Within DFT-PBE, β-lithium aluminide (Fd-3m, No. 227) is found to have a wavenumber of the lowest-lying optical phonon at the Brillouin zone centre (negative if imaginary) of 266.9 cm^-1.
Within MACE-MPA-0 (machine-learned potential), TiAl3O6 (R3, No. 146) is found to have a wavenumber of the lowest-lying optical phonon at the Brillouin zone centre (negative if imaginary) of 217.3 cm^-1.
zinc tin diarsenide (I-42d, No. 122) (same cell size and shape as ZnSnSb2) was studied in DFT-PBEsol, where its wavenumber of the lowest-lying optical phonon at the Brillouin zone centre (negative if imaginary) equals 66.78 cm^-1.
copper dibromide (P-3m1, No. 164) was studied in rev-vdW-DF2, where its wavenumber of the lowest-lying optical phonon at the Brillouin zone centre (negative if imaginary) equals 48.04 cm^-1.
Within DFT-PBEsol, hexagonal cadmium monosulfide is found to have a wavenumber of the lowest-lying optical phonon at the Brillouin zone centre (negative if imaginary) of 41.83 cm^-1.
Within MACE-MPA-0 (machine-learned potential), L12 Pd3Au is found to have a wavenumber of the lowest-lying optical phonon at the Brillouin zone centre (negative if imaginary) of 114.6 cm^-1.
GeTi2O6 (C222, No. 21) was studied in rigid-ion Morse (force field), where its wavenumber of the lowest-lying optical phonon at the Brillouin zone centre (negative if imaginary) equals 13.17 cm^-1.
Within PBE+D3(BJ), BiSbTe3 (R3m) is found to have a wavenumber of the lowest-lying optical phonon at the Brillouin zone centre (negative if imaginary) of 46.64 cm^-1.
Ba4GeSeTe4 (R3m) was studied in MACE-MPA-0 (machine-learned potential), where its wavenumber of the lowest-lying optical phonon at the Brillouin zone centre (negative if imaginary) equals -76.93 cm^-1.
bismuth oxyselenide (I4/mmm, No. 139) (uniaxially strained by +4.5% along [001], zero transverse strain) was studied in MACE-MPA-0+D3(BJ) (machine-learned potential), where its wavenumber of the lowest-lying optical phonon at the Brillouin zone centre (negative if imaginary) equals 31.17 cm^-1.
SnSiGe2 (P3m1, No. 156) (+3% biaxial strain parallel to (0001), zero out-of-plane strain) was studied in PET-OMAD-S (machine-learned potential), where its wavenumber of the lowest-lying optical phonon at the Brillouin zone centre (negative if imaginary) equals 55.88 cm^-1.
Nb6CN5 (P2/m, No. 10) was studied in PET-OMat-S (machine-learned potential), where its wavenumber of the lowest-lying optical phonon at the Brillouin zone centre (negative if imaginary) equals -208.8 cm^-1.
SnGeSiN4 (I212121, No. 24) was studied in PET-OMAD-S (machine-learned potential), where its wavenumber of the lowest-lying optical phonon at the Brillouin zone centre (negative if imaginary) equals 100.5 cm^-1.
ThPb2 (P4/nmm, No. 129) was studied in PET-OMat-S (machine-learned potential), where its wavenumber of the lowest-lying optical phonon at the Brillouin zone centre (negative if imaginary) equals 34.22 cm^-1.
Within PET-MAD-S 1.6 (machine-learned potential), diindium pentatelluride (I4/m, No. 87) is found to have a wavenumber of the lowest-lying optical phonon at the Brillouin zone centre (negative if imaginary) of 43.79 cm^-1.
Mg2Zn3O5 (Cm, No. 8) was studied in MACE-MPA-0 (machine-learned potential), where its wavenumber of the lowest-lying optical phonon at the Brillouin zone centre (negative if imaginary) equals 105.0 cm^-1.
Ag3Al (Fm-3m) was studied in MACE-MPA-0 (machine-learned potential), where its wavenumber of the lowest-lying optical phonon at the Brillouin zone centre (negative if imaginary) equals 108.3 cm^-1.
Within DFT-PBE, carbon dioxide (P43212, No. 96) is found to have a wavenumber of the lowest-lying optical phonon at the Brillouin zone centre (negative if imaginary) of 155.8 cm^-1 and a mean high-frequency relative permittivity of 3.282.
Within PET-OMat-S (machine-learned potential), WAl (P-6m2, No. 187) is found to have a wavenumber of the lowest-lying optical phonon at the Brillouin zone centre (negative if imaginary) of 180.7 cm^-1.
Within PET-OMat-S (machine-learned potential), Nb3Mo3AgAl (Pmm2, No. 25) is found to have a wavenumber of the lowest-lying optical phonon at the Brillouin zone centre (negative if imaginary) of 82.77 cm^-1.
A freestanding sheet of tantalum(IV) telluride (strained +1.5% along both in-plane axes) was studied in DFT-r2SCAN, where its wavenumber of the lowest-lying optical phonon at the Brillouin zone centre (negative if imaginary) equals 95.90 cm^-1.
Within r2SCAN+rVV10, tantalum disulphide (P-3m1, No. 164) (same cell size and shape as HfS2) is found to have a wavenumber of the lowest-lying optical phonon at the Brillouin zone centre (negative if imaginary) of 118.0 cm^-1.
IrAl2 (P4/mmm) (+1% uniaxial strain along [110]) was studied in DFT-PBEsol, where its wavenumber of the lowest-lying optical phonon at the Brillouin zone centre (negative if imaginary) equals 186.0 cm^-1.
Mg4MnO5 (I4/mmm, No. 139) was studied in MACE-MPA-0 (machine-learned potential), where its wavenumber of the lowest-lying optical phonon at the Brillouin zone centre (negative if imaginary) equals 123.7 cm^-1.